Simulation summary

crystal, system, theory, remark, result
normal C-C bond near the interface between SiO2 and the polar faces of 4H-SiC (model 4), "1.1 Å into the 4H-SiC from interface 1, the Si face, (0001), of 4H-SiC against SiO2, total charge 0, reaction: C-C + H2O → C-OH + H-C", r²SCAN+rVV10 + transition-state theory with a kT/h prefactor, one path at one site in one model; not checked against measurements, "common logarithm of the forward rate coefficient in s⁻¹, with zero-point correction, at 125 °C -29.1; common logarithm of the forward rate coefficient in s⁻¹, with zero-point correction, at 400 °C -11.7; log10 k_−1 (k_−1 in s⁻¹, reverse step, ZPE-corrected) at 125 °C -8.1; log10 k_−1 (k_−1 in s⁻¹, reverse step, ZPE-corrected) at 400 °C 0.7"
Si dangling bond with two Si and one O back bonds near the interface of Si(001) with a HfO2/SiO2 stack, "0.5 Å into the Si from interface 4, the lower (001) face of Si against SiO2, total charge 0, reaction: among the atoms of Si-H + HF, a step that breaks Si-H, O-H and Hf-F and forms Si-F, Hf-H and H-H", r²SCAN + transition-state theory with a kT/h prefactor, one path at one site in one model; a more direct path may be much lower; the start differs between HSE06 and r2SCAN; not checked against measurements, "common logarithm of the forward rate coefficient in s⁻¹, with zero-point correction, at 125 °C -6.2; common logarithm of the forward rate coefficient in s⁻¹, with zero-point correction, at 400 °C 1.8"